DFT results

1. ordered Hg0.4Zn0.6Se0.2Te0.8 [Imm2, orthorhombic], (001) biaxial strain, ε = +1.5%: DFT-LDA unit-cell edge length a 4.369 Å, unit-cell edge length b 4.387 Å, c-axis length 29.91 Å, ρ_calc 6.873 g/cm^3, ⟨dNN⟩ 2.624 Å, min. Zn–1NN distance 2.488 Å
2. GaBNP [P3m1, trigonal]: DFT (PBE) elastic-constant Debye temperature TD 743.6 K
3. ordered PbZr0.5Ti0.5O3 [P4mm, tetragonal]: DFT (PBEsol) (remark: without LO-TO splitting) ω_max(Γ) 763 cm⁻¹
4. ordered In0.25Ga0.5Al0.25Sb [Pm, monoclinic]: PET-OMAD-S (machine-learned potential) volume 30.1 Å3/atom
5. VTiZrSi3 [Amm2, orthorhombic]: r2SCAN meta-GGA average DOS within approximately ±0.2 eV of the Fermi level 0.417 states/eV per atom
6. Au4Ag5Sb3 [P3m1]: DFT (PBEsol) volume 19.0 Å3/atom
7. ordered Cd0.5Zn0.5Se [R-3m, rhombohedral]: DFT (PBE) average vF 4.166 10⁵ m/s
8. ZnTe2O5 [Pbcn, orthorhombic]: DFT (PBEsol) volume 14.5 Å3/atom